r²SCAN run on YRhAl5 (P4/mmm) finished: electrons per atom (filled shells, Y 4d) = 2.7, band centre from the Fermi level (filled shells, Y 4d) = -2.59 eV, electrons per atom (filled shells, Rh 4d) = 8.5, band centre from the Fermi level (filled shells, Rh 4d) = -3.53 eV, electrons per atom (filled shells, Al 3p) = 2.0, band centre from the Fermi level (filled shells, Al 3p) = -3.43 eV
r²SCAN run on La2Pt5Zn5 (Pmmm) finished: states at Fermi level with spin-orbit coupling = 0.42 per eV per atom, cohesive energy with spin-orbit coupling = 4.19 eV/atom
r²SCAN run on EuAg2SiS4 (I222) finished: other spins edge below the valence band top = 0.34 eV, other spins edge above the conduction band bottom = 0.05 eV
r²SCAN run on sulvanite-type Cu3TaS4 (P-43m) finished: field gradient's asymmetry (S) = 0.00, quadrupole coupling size (S) = 7.37 MHz, highest NQR line (S) = 3.69 MHz
r²SCAN run on InPdTh (P-62m, No. 189) finished: absorption of a small sphere in water (400 to 700 nm) = 17 μm²/μm³, absorption of a small sphere in water (700 to 1350 nm) = 4.1 μm²/μm³
r²SCAN run on GeMnO (P1, No. 1) finished: states at the Fermi level per eV per atom of its element (Mn 3d) = 0.16, states at the Fermi level per eV per atom of its element (Ge 4s) = 0.058, states at the Fermi level per eV per atom of its element (Ge 4p) = 0.26, states at the Fermi level per eV per atom of its element (O 2p) = 0.065
r²SCAN run on Ba2O11Te2V2 (P2_1/m, No. 11) finished: bulk over shear modulus = 1.95, longitudinal sound speed = 3.99 km/s, transverse sound speed = 2.20 km/s, mean sound speed = 2.46 km/s, Debye temperature = 288 K, minimum lattice thermal conductivity = 0.73 W/(m K)
r2SCAN+U+rVV10 run on CrO5P (P-1, No. 2) finished: volume = 12 Å³/atom
r²SCAN run on Ge3RhY (Pmn2_1, No. 31) finished: electrons per atom (filled shells, Ge 4p) = 2.6, band centre from the Fermi level (filled shells, Ge 4p) = -3.11 eV
r²SCAN run on Zr2RhIrBi2 (Pm), 193Ir Mössbauer spectrum finished: mean isomer shift against Ir metal = 0.32 mm/s
r²SCAN run on Hf2Ru3Y (P4/mmm, No. 123) finished: interband ε2 (0.5 eV) = 26, interband ε2 (0.75 eV) = 11, interband ε2 (1 eV) = 11, interband ε2 (1.25 eV) = 19, interband ε2 (1.5 eV) = 25, interband ε2 (2 eV) = 19
r²SCAN run on Sr2Ir3Ge5 (Ibam) finished: energy of formation = -0.6 eV/atom
r2SCAN+U run on Co3O8Yb2 (C2, No. 5) finished: sizes of spin moments (with spin-orbit coupling, Yb) = 0.86 μB, net spin moment (with spin-orbit coupling) = 2.82 μB per formula unit
r²SCAN run on Kochi's catalyst (C2/m, No. 12) finished: electron density of states mass = 14 m_e, effective density of conduction states at 300 K = 1.4e+21 per cm³, distance to the next conduction band of its spin = 4.16 eV, hole mass = 3.7 m_e, hole density of states mass = 4.9 m_e, effective density of valence states at 300 K = 2.7e+20 per cm³
r2SCAN+rVV10 shifted to the HSE06 gap run on C15H9Br3N2O4S (P-1, No. 2) finished: refractive index at long wavelengths = 1.89, electronic permittivity = 3.58, refractive index at 589 nm = 1.97, birefringence at long wavelengths = 0.416, birefringence at 589 nm = 0.521, Abbe number = 13
r²SCAN run on Cu6Hf2Mg (P6/mmm, No. 191) finished: mean Bader basin volume (Mg) = 5.8 Å³, mean Bader basin volume (Hf) = 14.2 Å³, mean Bader basin volume (Cu) = 16.4 Å³
r²SCAN run on NaCu3F8 (P-1) finished: mean Bader basin volume (Na) = 7.9 Å³, mean Bader basin volume (Cu) = 8.3 Å³, mean Bader basin volume (F) = 13.2 Å³
r2SCAN+U shifted to the HSE06 gap run on cobalt(II) orthovanadate (Cmc2_1, No. 36) finished: refractive index at 589 nm (along a) = 2.38, refractive index at 589 nm (along b) = 2.37, refractive index at 589 nm (along c) = 2.39
r2SCAN+U run on Li2NiO6Rh2 (C2/m, No. 12) finished: plasma frequency = 0.88 eV, rms Fermi velocity = 1.03 ×10⁵ m/s, resistivity times mean free path = 71.8 ×10⁻¹⁶ Ω m², lowest plasma frequency = 0.56 eV, highest plasma frequency = 1.15 eV, resistivity times mean free path along best axis = 48.5 ×10⁻¹⁶ Ω m²
r2SCAN+U run on Ba2O10W3 (C2/m, No. 12) finished: computed least direct gap slope with log volume = 0.75 eV, log moment slope with log volume = 0.16, hydrostatic bulk modulus = 121 GPa
r²SCAN run on GaPd2Pt5 (Pbam, No. 55) finished: electrons per atom (filled shells, Ga 4p) = 2.1, band centre from the Fermi level (filled shells, Ga 4p) = -4.54 eV
r2SCAN+U run on Mo2O7Sm2 (I4_1/a, No. 88) finished: mean spins with what they induce (Mo) = 2 μB
r²SCAN run on CoPt4 (R-3m, No. 166) finished: sizes of spin moments (with spin-orbit coupling, Co) = 2.19 μB
r2SCAN+rVV10 run on Cl4Cs3In (Cmcm, No. 63) finished: distance to the next valence band = 0.00 eV
r2SCAN+rVV10 run on Ba4I3Si (P2/c, No. 13) finished: states at the Fermi level = 0.35 per eV per atom
r2SCAN+rVV10 run on FeVTe2 (P21/c) finished: energy of formation = -0.4 eV/atom
HSE06 run on F8Mg2SnZn (Cmmm, No. 65) finished: computed least direct gap = 5.06 eV, computed band gap with spin-orbit coupling = 4.77 eV, computed least direct gap with spin-orbit coupling = 5.02 eV
r2SCAN+rVV10 shifted to the HSE06 gap run on C11H11NO2 (P21/m) finished: refractive index at 589 nm (along b) = 1.53, refractive index at 589 nm (at 23° from a) = 1.84, refractive index at 589 nm (at 28° from c) = 2.03
r2SCAN+U run on CaMnIn4O8 (R3m) finished: volume = 14 Å³/atom
HSE06 run on Ba2F8Po (Imm2, No. 44) finished: computed least direct gap = 6.61 eV, computed band gap with spin-orbit coupling = 5.19 eV, computed least direct gap with spin-orbit coupling = 5.24 eV
r²SCAN run on GaInSn2Sr3 (Imm2, No. 44) finished: shear modulus = 26.0 GPa, Young's modulus = 63.5 GPa, Poisson ratio = 0.22, density = 4.99 g/cm³, hydrostatic bulk modulus = 37.5 GPa, universal anisotropy index = 0.30
r2SCAN+SOC run on FePd8Pt2 (C2/m, No. 12) finished: magnetic anisotropy constant = 0.88 MJ/m³, magnetic anisotropy energy = 0.90 meV per magnetic atom, magnetic anisotropy field = 4.7 T, magnetic hardness parameter = 2.22, bound on the energy product = 45 kJ/m³, spin magnetisation = 0.48 T